Simulation summary

[ωB97X-D3(BJ)] gaseous TiH2F⁺, triplet, rearranged, cation of: fluorodihydridotitanium: shortest Ti–H distance = 2.108 Å, internuclear separation R(Ti–F) = 1.750 Å